First-principles data

According to DFT (r2SCAN), AgCuZnSiTe4 in I-4 has a volume of 28.2 Å³/atom.
According to hybrid DFT (HSE06), SrZn2O3 in Immm has a volume of 12.4 Å³/atom.
According to DFT (r2SCAN), Ti3AsN in Cmcm has a volume of 13.2 Å³/atom.
At the r2SCAN+rVV10 level, AlGeSe3 in P-31m shows a volume of 23.5 Å³/atom.